| formula | case | functional | length of the new Cl-Al bond in the product [Å] |
|---|---|---|---|
| alpha-AlF₃ (011̄2) slab with one surplus AlF₃ formula unit on the surface | ligand transfer F* + CCl4 → Cl* + CFCl3, which hands Cl to the added Al atom (originally bonded to 5 F), 1.92 nm² cell | r2SCAN+rVV10 | 2.06 |